{"compound": "WTi (010)", "space_group": "No. 65", "system": "t_film = 9.0 Å", "method": "MACE-MPA-0 (machine-learned potential)", "surface energy [J/m2]": 2.2}
{"compound": "PtIr (10-10)", "space_group": "No. 166", "system": "t_film = 4.0 Å", "method": "DFT (LDA)", "surface energy [J/m2]": 2.5}
{"compound": "AlNiPtAs (100)", "space_group": "No. 31", "system": "t_film = 3.7 Å", "method": "PET-OMat-S (machine-learned potential)", "surface energy [J/m2]": 0.9}
{"compound": "marcasite-type RuTe2 (010)", "system": "t_film = 6.4 Å", "method": "PET-OMat-S (machine-learned potential)", "surface energy [J/m2]": 0.8}
{"compound": "Ga2NAs (100)", "space_group": "No. 31", "system": "t_film = 7.1 Å", "method": "DFT (PBEsol)", "surface energy [J/m2]": 0.7}
{"compound": "orthorhombic CaCl2 (001)", "space_group": "No. 58", "system": "t_film = 4.1 Å", "method": "DFT (PBEsol)", "surface energy [J/m2]": 0.3}
{"compound": "rock salt CdO (001)", "system": "t_film = 7.1 Å", "experiment": "CdO (Fm-3m): mean surface energy = 0.5 J/m² (rough surface enthalpy from heat of dissolution of powder, heat of solution calorimetry)", "method": "BLYP", "remark": "doubtful: it includes the strain energy of another functional's geometry", "surface energy [J/m2]": 0.3}
{"compound": "chalcopyrite MgSiN2 (110)", "space_group": "No. 122", "system": "t_film = 4.9 Å", "method": "MACE-MPA-0 (machine-learned potential)", "surface energy [J/m2]": 2.2}
{"compound": "TiSiC2 (11-20)", "space_group": "No. 186", "system": "t_film = 6.4 Å", "method": "DFT (PBE)", "remark": "doubtful: it includes the strain energy of another functional's geometry", "surface energy [J/m2]": 2.0}
{"compound": "CuCoSi2 (010)", "space_group": "No. 31", "system": "t_film = 5.2 Å", "method": "DFT (PBE)", "surface energy [J/m2]": 1.7}
{"compound": "NiSi (100)", "space_group": "No. 59", "system": "t_film = 5.9 Å", "method": "DFT (PBE)", "remark": "doubtful: it includes the strain energy of another functional's geometry", "surface energy [J/m2]": 1.5}
{"compound": "Zn4S3Se", "space_group": "Cm", "system": "(010) surface, 9.8 Å film", "method": "DFT (PBE)", "surface energy [J/m2]": 0.4}